We ran HSE06 on r²SCAN geometries on an In atom (neighbours O at 2.10, 2.12, 2.13 and 2.15 Å; nearest metal Ga at 3.08 Å; 2.22 Å from the defect) at an O vacancy holding one H (charge 0; as H on metal; the missing O was bonded to 2 In and 1 Ga; nearest metals In at 1.9 Å, Ga at 2.0 Å, In at 2.2 Å, Zn at 3.9 Å and Zn at 3.9 Å) in reduced-density amorphous InGaZnO₄ (ρ = 5.53 g cm⁻³) (remark: not checked against measurements; a learned potential made the glass; this method's Ga and In couplings were 30 to 70% too small in two measured radicals; the isotropic part lacks core polarization; this form is never the stable one in HSE06) and found that its isotropic ¹¹⁵In hyperfine coupling is 1838 MHz, its principal ¹¹⁵In hyperfine value (smallest in size) is 1772 MHz, its principal ¹¹⁵In hyperfine value (middle in size) is 1777 MHz and its principal ¹¹⁵In hyperfine value (largest in size) is 1965 MHz.